DFT-r2SCAN gives SiC (polytype 3C, space group F-43m, dopant P, Si-site dopant occupancy 6.25%, concentration 3.0×10²¹ cm⁻³) (periodic neutral impurities, r2SCAN lattice of the undoped host, spin-orbit coupling neglected) (remark: not checked against measurements) an EV(doped) − EV(undoped) with the host cores aligned of -0.100 eV, an unfolded weight at the valence band edge Ev of 98 %, a P character of the VBM of 1.7 %, a ΔE_CBM (doped minus undoped, host cores aligned) of -0.105 eV, a retained spectral weight at the conduction band minimum (CBM) of 99 % and an atom-projected weight of P at the conduction band edge EC of 7.8 %.

r²SCAN+rVV10 gives the reaction [C4H12NSi]* + Mo(NMe2)4 → NMe2* + [C4H12NSi]Mo(NMe2)3* (Mo(NMe2)4 = tetrakis(dimethylamido)molybdenum) at a full inhibitor layer of bis(dimethylamino)dimethylsilane (bound by SiMe2(NMe2)2 → SiC4H12N* + C2H6N*; 1.1 per nm²) on clean TiN(100) surface (A = 1.78 nm² per cell) (remark: not checked against measurements; a higher saddle may lie on the way; from a constrained structure, not a true saddle) a transition-state energy referenced to the reactants at infinite separation of 3.34 eV.

rev-vdW-DF2//r²SCAN+rVV10 predicts that the reaction [C4H11O3P]* + Ru(tmm)(CO)3 → [C4H11O3P]Ru(tmm)(CO)2* + CO (Ru(tmm)(CO)3 = tricarbonyl(trimethylenemethane)ruthenium) at a full inhibitor layer of butylphosphonic acid (bound by BuPO3H2 + OH* → PC4H10O3* + H2O; 3.3 per nm²) on amorphous HfO₂ with 6.7 OH/nm² (A = 1.19 nm² per cell) (remark: not checked against measurements; one patch of a glass that a learned potential made) has a transition-state energy referenced to the reactants at infinite separation of 1.86 eV, an activation energy from the adsorbed state of 2.39 eV, a ΔEr for forming the adsorbed products from the non-interacting reactants of 1.46 eV and a reaction energy between isolated reactants and isolated products of 1.58 eV.

r²SCAN on HSE06 geometries predicts that C on Al's site next to a vacancy of Al in alpha-Al2O3 in R-3c (charge 0, spin 1, about C1 symmetry, nucleus: O with 4 Al at 1.86 to 2.04 Å, 6.26 Å from the atom with the most spin) (remark: the ground state is unsure; in a test radical the isotropic part was over 25% off the all-electron value) has an a_iso(¹⁷O) of -14.8 MHz and an axial component of the ¹⁷O hyperfine tensor, (A∥ − A_iso)/2 of -11.2 MHz.